monoclinic K4Cl2IBr (space group No. 13), 2/2 superlattice; LDA; heat of formation -1.98 eV per atom
Na2GeO3 (space group Cmc21); MACE-MPA-0 (machine-learned potential); heat of formation -1.93 eV per atom
tetragonal AuAl3 (space group No. 139); PBEsol; heat of formation -0.14 eV per atom
monoclinic MoTiSSe2Te (space group No. 6), 1/1 superlattice; rev-vdW-DF2; heat of formation -0.80 eV per atom
orthorhombic Ga2Al2Ba (space group No. 35), 2/2 superlattice; PBEsol; heat of formation -0.37 eV per atom
tetragonal Pt2Ti2SiGe (space group No. 115), 1/1 superlattice; PET-OMAD-S+D3(BJ) (machine-learned potential); heat of formation -0.92 eV per atom
tetragonal PdIr (space group No. 123), 1/1 superlattice; PBEsol; heat of formation 0.17 eV per atom
tetragonal ZnMgO2 (space group No. 115); PBEsol; heat of formation -2.09 eV per atom